Simulation summary

When a W-on-Hf substitution adjacent to an Al-on-Zr substitution in HZO (Pc, monoclinic) (polar orthorhombic phase, Hf and Zr in alternate (001) planes, charge -3, spin 1, about C1 symmetry, nucleus: Zr with 7 O at 2.04 to 2.29 Å, 3.44 Å from the atom with the most spin) is calculated with HSE (remark: hardly checked against measurements for such a metal; the isotropic part lacks core polarization), the b(⁹¹Zr) (axial hf coupling, A∥ = a + 2b) is 0.42 MHz.
We ran PBEsol on HSE06 geometries on a Ti-on-Zr substitution adjacent to a C-on-O substitution in monoclinic zirconia (charge +1, spin 1/2, on the O site with 3 Zr at a mean 2.09 Å, about C1 symmetry, nucleus: Zr with 6 O at 2.04 to 2.28 Å and 1 C at 2.39 Å, 2.39 Å from the atom with the most spin) (remark: hardly checked against measurements for such a metal; this charge is never the stable one; the isotropic part lacks core polarization) and found that its b(⁹¹Zr) (axial hf coupling, A∥ = a + 2b) is -2.32 MHz.